[r²SCAN] Au at the (530)[001] Σ17 symmetric tilt GB in bcc Mo, solute swapped for a Mo atom 2.6 Å from the plane of the boundary, one per 0.87 nm² of boundary area (remark: this method missed its lab check): segregation energy relative to a substitutional site in bulk Mo (negative = favorable segregation) = -0.27 eV
[RPBE] Au segregant at the N-terminated Mo(110)/TiN(111) coincidence interface, 1 solute per 0.98 nm², 14:13 surface unit cell match, twist angle 0.8°, TiN strain 0.2% and -2.7% (remark: not checked against measurements; an idealized interface, with no sites tried inside the TiN): E_seg at the most favorable segregation site, relative to a substitutional site in bulk Mo (negative if bound) = -0.78 eV